Calculated properties

Task: estimate the DFT-LDA result for Li2BaCaSb2 (P-3m1).
Answer: lowest zone-center optical phonon frequency (negative if imaginary) 74.40 1/cm

Q: What does MACE-MPA-0 (machine-learned potential) give for CsKNb2O6 (R3m) (remark: doubtful: the cell is unstable against strain in DFT)?
A: The elastic stiffness c11 is 151.4 GPa, the elastic stiffness c12 is 54.51 GPa, the elastic stiffness c13 is 25.88 GPa, the elastic stiffness c33 is 169.4 GPa and the elastic stiffness c44 is 14.48 GPa.

Q: What does MACE-MPA-0 (machine-learned potential) give for MgScGa2 (P4/mmm)?
A: The incompressibility is 69 GPa.

Q: What does DFT (PBEsol) give for Zr2RhP (Amm2) (remark: without LO-TO splitting)?
A: The maximum zone-center phonon frequency (no LO-TO splitting) is 338 1/cm.